Y4Al2O, (100)-oriented film, slab thickness of about 11 Å, indexed in the ordered cell, Y atoms nearest the surface replaced with In
functional: HSE
work function: 3.46 eV

(110) NbMo2 surface [I4/mmm], 9.0 Å thick film
functional: HSE
work function: 4.44 eV

(110) Ra2LuMoO6 surface [Fm-3m], 11.8 Å thick film
functional: MGGAC
work function: 2.75 eV

Sr2PtIn6 [P-3m1], (10-10) surface, 17.1 Å film
functional: HSE
work function: 3.10 eV

(110) BeOsSi surface [I4mm], 10.5 Å thick film
functional: SG4
work function: 4.57 eV

(001) VW2 surface [I4/mmm], 13.9 Å thick film
functional: r²SCAN
work function: 4.25 eV

(001) BaPtGa surface [P213], 13.6 Å thick film
functional: r2SCAN+rVV10+SOC
work function: 2.97 eV

(11-20) Cu6Al surface [R-3m], 3.9 Å thick film
functional: HSE
work function: 4.45 eV

(010) Hf2CoSi2 surface [C2/m], 7.7 Å thick film
functional: r²SCAN
work function: 4.40 eV

(100) Ag2Sn surface [I4/mmm], 5.5 Å thick film
functional: HSE
work function: 3.92 eV

In2Ga6Se7S, Br substituting for Se (site 1 of 7) in a sheet, 1 in 14
functional: PBEsol+D3(BJ)
work function: 3.77 eV

CrRh4, (110)-oriented film, slab thickness ca. 13 Å, Miller indices {210} in the underlying cubic lattice, Ir substitution at the outermost Rh positions
functional: LDA
remark: doubtful
work function: 5.16 eV

(10-11) Ta2NbIn2Se6 surface [R32], 10.1 Å thick film
functional: HSE
work function: 4.25 eV

(110) TiAu3Zn2 surface [P4/mmm], 10.8 Å thick film
functional: r2SCAN+D3(BJ)-ATM
work function: 4.56 eV

Zr6AlAs2, (10-10)-oriented film, slab thickness of about 13 Å, indexed in the ordered cell, Zr atoms nearest the surface replaced with Sc
functional: r²SCAN
work function: 3.21 eV

(100) HfNb2N surface [P4/nmm], 9.7 Å thick film
functional: LDA
work function: 3.84 eV

NbSe5, Br substituting for Se (next to 1 Nb and 2 Se) in a sheet, 1 in 30
functional: GGA-PBEsol
work function: 4.26 eV

CaPt2 [P63/mmc], (10-10) surface, 4.6 Å film
functional: r2SCAN+SOC
work function: 3.28 eV

(0001) MnPt3 surface [P63/mmc], 9.0 Å thick film
functional: HSEsol
remark: doubtful
work function: 5.23 eV

BaAu3Ge, (100)-oriented film, slab thickness of about 12 Å, indexed in the ordered cell, Au atoms nearest the surface replaced with Ag
functional: vdW-DF2
work function: 3.99 eV

(100) HfNb2Si2 surface [P4/mbm], 3.4 Å thick film
functional: vdW-DF-C09
work function: 3.94 eV

Sc2Ru3Al [Cmmm], (100) surface, 8.7 Å film
functional: r²SCAN
work function: 4.26 eV

(100) CaIrB surface [C2/m], 10.4 Å thick film
functional: r2SCAN+SOC
work function: 4.13 eV

CaLa2Te3, (10-10)-oriented film, around 12 Å thick, {211} surface in the parent cubic setting
functional: HSE
work function: 3.12 eV